| formula | space group | method | result |
|---|---|---|---|
| RbSnI3 | R3c | r2SCAN+rVV10 | density 4.31 g cm⁻³; energy above the convex hull of competing phases 39 meV/atom; cohesive energy E_c 2.72 eV/atom |
| Ac3AlN | P4/mbm | r²SCAN | density 7.97 g cm⁻³; cohesive energy E_c 4.48 eV/atom; D(E_F) 0.452 per eV per atom |